Calculated properties

Formula, Space group, System, Method, Work function [eV]
Fe7Ni3, P4/mmm, (105) surface, r²SCAN, 4.9
Ba2Ag5Sn3, Ibam, (101) surface, r2SCAN+rVV10, 3.7
Zr5Sb3O, P63/mcm, (10-12) surface, r²SCAN, 3.6
Ta6Zn7, R-3m, (20-25)-oriented surface, r²SCAN, 4.3
Ca2PtSi, P21/m, (10-1) surface, r²SCAN, 1.9
Ti3Pd7, C2/m, (1 1 1)-oriented surface, r²SCAN, 4.0
FeCoB, Fmmm, (131) surface, r²SCAN, 4.9
D022 TaPd3, -, (1 1 1)-oriented surface, LDA, 4.9
MgNi2Ga, Fm-3m, "(1 1 0)-oriented surface, treated as non-magnetic", r²SCAN, 4.3
Ti3Nb2, I4/mmm, (0 0 1)-oriented surface, r2SCAN+rVV10, 3.4
CoRuO4, Cmmm, (1 3 1)-oriented surface, r²SCAN, 6.0
BaAg5, P6/mmm, (30-31) surface, r²SCAN, 3.3
Zr2Ti3Os, R-3m, (20-25)-oriented surface, r²SCAN, 3.5
Th3RuTe2, C2/m, (1 3 1)-oriented surface, r2SCAN+rVV10, 3.4
Y3Si2, P4/mbm, (2 2 1)-oriented surface, r²SCAN, 3.3
BiSb2Te3, P-3m1, (0001)-oriented surface, rev-vdW-DF2, 4.9